1. hydroxylated monoclinic HfO2(-111), with 2.3 terminal OH and 2.3 bridging OH per nm², F atom (bonded to Mo; F-Mo 1.86 Å) of intact adsorbed MoF6, coverage 0.76 per nm²: HSE06 ΔSCF on r2SCAN+rVV10 geometries (remark: not checked against measurements; partly dissociated, with a bond stretched by over 18%) F 1s binding energy minus that of F bonded to Mo in gaseous MoF₆ -3.45 eV
2. (101)-oriented α-cristobalite SiO₂ with a single-silanol surface concentration of 4.9 × 10¹⁴ cm⁻², F atom (bonded to Al; accepting 2 H bonds from O) of intact adsorbed AlMe2F, surface coverage 0.61 nm⁻²: HSE06 ΔSCF on r2SCAN+rVV10 geometries (remark: not checked against measurements) core-level F 1s binding-energy shift (relative to F bonded to Al in gaseous AlMe2F) -0.21 eV
3. p(2×2) asymmetric-dimer reconstruction of clean Si(100), F atom (bonded to Si of the surface; one of 3 alike) of reacted ClF3 (split into Cl (on Si) and 3 × F (on Si)), surface coverage 0.85 nm⁻²: HSE06 ΔSCF on r2SCAN+rVV10 geometries (remark: not checked against measurements; other products may be lower) core-level shift (CLS) of F 1s with respect to the mean over the distinct F atoms bound to Cl in the free ClF₃ molecule -2.71 eV
4. Ru(0001), with a full layer of H in fcc hollows, F atom (in CHF; bonded to C) of reacted CF (turned into CHF (with H from the slab, on Ru)), coverage 0.99 per nm²: r2SCAN ΔSCF on r2SCAN+rVV10 geometries (remark: not checked against measurements; other products may be lower) ΔBE(F 1s) vs. F bonded to H in HF(g) (adsorbate-free surface work function Φ added) -4.33 eV, F 1s initial-state shift vs. H-bound F in HF(g), adsorbate-free surface work function added 0.76 eV, final-state contribution to the F 1s core-level shift relative to F bonded to H in gas-phase HF, with the work function of the adsorbate-free surface added -5.09 eV
5. amorphous Al₂O₃ with a surface OH density of 7.2 nm⁻², F atom (bonded to Si; F-Si 1.63 Å) of intact adsorbed SiF4, surface coverage 0.90 nm⁻²: HSE06 ΔSCF on r2SCAN+rVV10 geometries (remark: not checked against measurements; one small patch, and a learned potential made the glass; the surface is metastable, as it has a lower form; a bond of the surface opens) F 1s binding energy minus that of F bonded to Si in gaseous SiF₄ -3.35 eV
6. bare non-crystalline InGaZnO₄, F atom (bonded to Zn of the surface) of intact adsorbed ClF3, surface coverage 0.86 nm⁻²: HSE06 ΔSCF on r2SCAN+rVV10 geometries (remark: not checked against measurements; one small patch, and a learned potential made the glass; partly dissociated, with a bond stretched by over 18%; at best metastable, as a reacted form is lower) F 1s core-level binding energy shift ΔEB referenced to F in the 1.71 Å F–Cl bond of the free ClF₃ molecule -2.54 eV